DFT results

When Mg3PbSe4 (Pm-3m) is calculated with PBEsol, the density is 5.414 g/cm³, the mean distance to the nearest neighbour is 2.838 Å, the lattice constant a is 5.675 Å, the mean distance from Pb to its 6 nearest neighbours is 2.838 Å and the mean distance from Mg to its 6 nearest neighbours is 2.838 Å.